Cu$_2$MnSe$_2$SnTe$_2$ [#5], at 300 K by r2SCAN+rVV10 -> frequency at 50% cumulative lattice thermal conductivity 29 1/cm, frequency at 90% cumulative lattice thermal conductivity 71 1/cm
Ba2ErSbO6 [Fm-3m], at 300 K by r²SCAN -> frequency at 50% cumulative lattice thermal conductivity 84 1/cm, frequency at 90% cumulative lattice thermal conductivity 186 1/cm
Hg$_2$P$_4$SiSn [#82], at 300 K by r²SCAN -> frequency at 50% cumulative lattice thermal conductivity 24 1/cm, frequency at 90% cumulative lattice thermal conductivity 101 1/cm
Ba$_2$Cd$_2$O$_2$SeTe [#156], at 300 K by r2SCAN+rVV10 -> frequency at 50% cumulative lattice thermal conductivity 39 1/cm, frequency at 90% cumulative lattice thermal conductivity 108 1/cm